Computed values

Formula & Symmetry & Functional & Result \\
\hline
Cu$_{2}$Zn & I4$_{1}$/amd, no. 141 & r²SCAN & interband contribution to ε$_{2}$ at 3 eV 10; interband contribution to ε$_{2}$ at 5 eV 5.6 \\
Mo$_{3}$MnB$_{4}$ & Pmm2, no. 25 & r²SCAN & interband contribution to ε$_{2}$ at 0.5 eV 69; interband contribution to ε$_{2}$ at 0.75 eV 53; interband contribution to ε$_{2}$ at 1 eV 46; interband contribution to ε$_{2}$ at 1.25 eV 36; interband contribution to ε$_{2}$ at 1.5 eV 32; interband contribution to ε$_{2}$ at 2 eV 23 \\
HfNbSnC & P63mc & r²SCAN & interband contribution to ε$_{2}$ at 0.5 eV 31; interband contribution to ε$_{2}$ at 0.75 eV 36; interband contribution to ε$_{2}$ at 1 eV 42; interband contribution to ε$_{2}$ at 1.25 eV 23; interband contribution to ε$_{2}$ at 1.5 eV 16; interband contribution to ε$_{2}$ at 2 eV 16 \\
Ru2ZnP & Cmcm & r²SCAN & interband contribution to ε$_{2}$ at 3 eV 16; interband contribution to ε$_{2}$ at 5 eV 8.2 \\
Sr$_{2}$MnPtO$_{6}$ & I4/m, no. 87 & r2SCAN+U & interband contribution to ε$_{2}$ at 3 eV 3.4; interband contribution to ε$_{2}$ at 5 eV 4.2 \\
Pd$_{3}$InSn$_{2}$ & Cmcm, no. 63 & r²SCAN & interband contribution to ε$_{2}$ at 0.5 eV 72; interband contribution to ε$_{2}$ at 0.75 eV 44; interband contribution to ε$_{2}$ at 1 eV 26; interband contribution to ε$_{2}$ at 1.25 eV 13; interband contribution to ε$_{2}$ at 1.5 eV 8.6; interband contribution to ε$_{2}$ at 2 eV 8.0 \\
TlCuTeSe3 & Cmcm & r2SCAN+rVV10 & interband contribution to ε$_{2}$ at 0.5 eV 12; interband contribution to ε$_{2}$ at 0.75 eV 13; interband contribution to ε$_{2}$ at 1 eV 16; interband contribution to ε$_{2}$ at 1.25 eV 16; interband contribution to ε$_{2}$ at 1.5 eV 17; interband contribution to ε$_{2}$ at 2 eV 23 \\
Cu$_{3}$Pd$_{4}$O$_{12}$ & Im$\bar{3}$, no. 204 & r²SCAN & interband contribution to ε$_{2}$ at 0.5 eV 27; interband contribution to ε$_{2}$ at 0.75 eV 9.9; interband contribution to ε$_{2}$ at 1 eV 6.5; interband contribution to ε$_{2}$ at 1.25 eV 6.6; interband contribution to ε$_{2}$ at 1.5 eV 6.7; interband contribution to ε$_{2}$ at 2 eV 12 \\
Rh$_{10}$As$_{4}$P & R$\bar{3}$m, no. 166 & r²SCAN & interband contribution to ε$_{2}$ at 0.5 eV 20; interband contribution to ε$_{2}$ at 0.75 eV 14; interband contribution to ε$_{2}$ at 1 eV 15; interband contribution to ε$_{2}$ at 1.25 eV 15; interband contribution to ε$_{2}$ at 1.5 eV 14; interband contribution to ε$_{2}$ at 2 eV 16 \\
Sc2PdCuGa4 & Amm2 & r²SCAN & interband contribution to ε$_{2}$ at 3 eV 14; interband contribution to ε$_{2}$ at 5 eV 9.7 \\
V2GaN & R-3m & r²SCAN & interband contribution to ε$_{2}$ at 3 eV 13; interband contribution to ε$_{2}$ at 5 eV 11 \\
BaCaNi$_{3}$Ge$_{2}$ & Pmma, no. 51 & r²SCAN & interband contribution to ε$_{2}$ at 3 eV 6.9; interband contribution to ε$_{2}$ at 5 eV 5.9 \\
Sb$_{2}$Po$_{2}$Se & R$\bar{3}$m, no. 166 & r2SCAN+rVV10 & interband contribution to ε$_{2}$ at 0.5 eV 8.8; interband contribution to ε$_{2}$ at 0.75 eV 16; interband contribution to ε$_{2}$ at 1 eV 30; interband contribution to ε$_{2}$ at 1.25 eV 50; interband contribution to ε$_{2}$ at 1.5 eV 51; interband contribution to ε$_{2}$ at 2 eV 60 \\
Ca2Ni3IrGa4 & P-4m2 & r²SCAN & interband contribution to ε$_{2}$ at 0.5 eV 107; interband contribution to ε$_{2}$ at 0.75 eV 56; interband contribution to ε$_{2}$ at 1 eV 38; interband contribution to ε$_{2}$ at 1.25 eV 30; interband contribution to ε$_{2}$ at 1.5 eV 26; interband contribution to ε$_{2}$ at 2 eV 16 \\
Ca$_{3}$Hg$_{2}$In & P4/mmm, no. 123 & r²SCAN & interband contribution to ε$_{2}$ at 3 eV 6.4; interband contribution to ε$_{2}$ at 5 eV 5.2 \\
ScNiRuAl & Pmmm, no. 47 & r²SCAN & interband contribution to ε$_{2}$ at 3 eV 12; interband contribution to ε$_{2}$ at 5 eV 13 \\